First-principles data

Within HSE06 ΔSCF on r²SCAN+rVV10 geometries, a C atom (bonded to 3 H and O; C-O 1.42 Å; one of 2 alike) of intact adsorbed Hf(OMe)4 on am-SiO2 with a surface concentration of 4.1 Si-CH3 moieties per nm² (adsorption density 0.69 nm⁻²) (remark: not checked against measurements; one small patch, and a learned potential made the glass) is found to have a C 1s binding energy shift relative to C bonded to 3 H and O in gas-phase Hf(OMe)4 of -1.25 eV.